PBEsol predicts that NaGeTaO5 in #15 has an average nearest-neighbor distance around Na (CN = 7) of 2.542 angstrom.
PBE predicts that ordered Na0.25Li0.75C in #25 has an average nearest-neighbor distance around Na (CN = 7) of 2.534 angstrom.